First-principles data

Q: What does HSE06 give for the point defect W_Hf in baddeleyite-type hafnium dioxide (net spin 2 μB at charge -2 and 1 μB at charge -3, in a metastable form at charge -2) (remark: one charge is never the lowest (negative U); the same atoms are lower as another defect; from an extrapolated curve; such values missed their lab check)?
A: The structural relaxation energy of the q = -3 state from the atomic positions of the q = -2 state is 2.59 eV.